DFT results

According to PBEsol, the Zr-Al compound ZrAl (P4/mmm, No. 123) (remark: without LO-TO splitting) has a top optical phonon of 285 cm-1.
According to PBE, InAlPBi (R3m, No. 160) (ε_biax = -4.5% in the (0001) plane) has a density of states within about 0.2 eV of the Fermi level of 0.076 states/eV per atom.
At the PBEsol level, the titanium bismuth aluminum oxide TiBiAl2O6 (R3, No. 146) ([11-20], [1-100] shear strain component = +1.5%) shows a mean distance to the nearest neighbour of 1.936 Å, a shortest distance from Bi to its first shell of neighbours of 2.275 Å and a longest distance from Bi to its first shell of neighbours of 2.534 Å.
At the PBE+D2 level, ordered Sc0.625Al0.375N (Pm, No. 6) (33% unlike-species pairs, Pm ordering) shows a calculated smallest direct gap of 0.487 eV.